* CHCHCHCH adsorbed on Al-terminated θ-CuAl2(001): rev-vdW-DF2 minimum adsorbate–surface C–Al distance 1.96 Å, longest intra-adsorbate C-H bond length 1.11 Å, maximum C–C bond distance in the adsorbate 1.53 Å
* CH2CHCH on the Al-terminated (100) surface of RuAl: rev-vdW-DF2 minimum adsorbate–surface C–Al distance 2.07 Å, carbon–hydrogen bond length in the adsorbate 1.10 Å, maximum C–C bond distance in the adsorbate 1.47 Å
* C2H4 on a-Al2O3 with 7.2 F per nm², molecularly adsorbed at 0.90 per nm²: r²SCAN+rVV10 (remark: one small patch, and a learned potential made the glass; the surface is metastable, as it has a lower form) shortest C-Al bond length between adsorbate and surface 2.55 Å, largest adsorption-induced change in C-C bond length 0.012 Å, largest Δd(C-H) on adsorption 0.002 Å
* CHC adsorbed on the Al/Rh termination of RhAl(110): rev-vdW-DF2 minimum adsorbate–surface C–Al distance 1.93 Å, minimum adsorbate–surface C–Rh distance 2.20 Å, d(C–C) in the adsorbate 1.33 Å, carbon–hydrogen bond length in the adsorbate 1.09 Å
* CH3 adsorbed on Al/Ni-terminated NiAl(110): rev-vdW-DF2 minimum adsorbate–surface C–Al distance 2.17 Å, minimum adsorbate–surface C–Ni distance 2.27 Å, carbon–hydrogen bond length in the adsorbate 1.11 Å
* CH3C on the Al-terminated (110) surface of Al3Ti: rev-vdW-DF2 minimum adsorbate–surface C–Al distance 2.00 Å, minimum adsorbate–surface C–Ti distance 2.07 Å, d(C–C) in the adsorbate 1.53 Å, longest intra-adsorbate C-H bond length 1.11 Å
* C2 on the γ-TiAl(110) surface terminated by Al: rev-vdW-DF2 minimum adsorbate–surface C–Al distance 1.90 Å, minimum adsorbate–surface C–Ti distance 2.34 Å, d(C–C) in the adsorbate 1.28 Å
* CH3CHCHC adsorbed on the Al/Ir termination of IrAl(110): rev-vdW-DF2 minimum adsorbate–surface C–Al distance 1.93 Å, minimum adsorbate–surface C–Ir distance 2.04 Å, maximum C–C bond distance in the adsorbate 1.50 Å, carbon–hydrogen bond length in the adsorbate 1.10 Å